compound  symmetry  system  functional  separation of the zinc–selenium neighbours most extended by the load when sheared to 38.5% strain [Å]  separation of the zinc–selenium neighbours most extended by the load when sheared to 42% strain [Å]  separation of the zinc–selenium neighbours most extended by the load when sheared to 45.5% strain [Å]  separation of the zinc–selenium neighbours most extended by the load when sheared to 49% strain [Å]  separation of the zinc–selenium neighbours most extended by the load when sheared to 52.5% strain [Å]  separation of the zinc–selenium neighbours most extended by the load when sheared to 56% strain [Å]
ZnSe  F-43m, No. 216  in shear on (111) along [11-2], other stresses relaxed  r²SCAN  2.538  2.553  2.572  2.593  2.613  2.632